First-principles data

baddeleyite-type hafnia, In_Hf-Cuᵢ complex, charge -1, spin 1/2, about C1 symmetry, nucleus: Hf with 7 O at 2.07 to 2.28 Å and 1 Cu at 2.69 Å, 2.69 Å from the atom with the most spin
functional: r²SCAN on HSE06 geometries
remark: hardly checked against measurements for such a metal; this charge is never the stable one; the orbital term is left out, and may be large; the isotropic part lacks core polarization
Hf-177 isotropic HFCC: -2.97 MHz
¹⁷⁷Hf dipolar HFC A_dip (A∥ = A_iso + 2A_dip): 3.03 MHz